First-principles data

| Crystal | Space group | Case | Functional | Result |
|---|---|---|---|---|
| PtSiS | Pca21 | temperature: 300 K | r2SCAN meta-GGA | lattice contribution to the thermal conductivity 35 W m⁻¹ K⁻¹; lattice thermal conductivity κ_pure of isotopically pure material 36 W m⁻¹ K⁻¹; lattice thermal conductivity at a grain size of 100 nm 13 W m⁻¹ K⁻¹; thermal diffusivity α (lattice only) 16 mm²/s; constant-volume volumetric heat capacity ρc_v 2.16 MJ/(m³ K); heat-capacity-weighted phonon–phonon linewidth in per cent of frequency 0.22 |
| WTe2 | Pmn21 | temperature: 300 K | r2SCAN+rVV10 | phononic part of the thermal conductivity for heat flow along the crystallographic a axis 12 W m⁻¹ K⁻¹; lattice thermal conductivity along [010] 15 W m⁻¹ K⁻¹; κL along c 1.2 W m⁻¹ K⁻¹ |